When substitutional titanium on the zirconium site (TiZr) in monoclinic ZrO2 is calculated with hybrid DFT (HSE06) (remark: less sure for a partly filled d or f shell; the host's gap may be too narrow; this method missed its lab check), the acceptor ionization energy (0/-) is 3.75 eV and the (0/-) acceptor level below the conduction band is 1.51 eV.
When one He atom in amorphous SiO2 of ordinary density, built by bond switching (at one cell's lowest site, centred 3.1 Å from the nearest atom of the undisturbed glass, closest contact He to O 3.11 Å) is calculated with r2SCAN on r2SCAN+rVV10 geometries (remark: not checked against measurements; the glass is a bond-switching model), the gas insertion energy E_ins (w.r.t. the free gas, negative for binding) is -0.01 eV.